Computed values

PbMoV2 (Ama2) by SevenNet-0 (machine-learned potential) -> wavenumber of the lowest-lying optical phonon at the Brillouin zone centre (negative if imaginary) 51.28 cm⁻¹
FeCuRbTe2 (I-4m2) by r²SCAN (remark: not the ground state; doubtful: the run may have ended in a false, metastable or unconverged electronic or spin state) -> density 5.514 g/cm3, mean nearest-neighbour distance 2.873 Å, lattice parameter along the a axis 4.237 Å, unit-cell parameter c 15.43 Å, ⟨dNN⟩ (Fe site, 8-fold coordination) 2.825 Å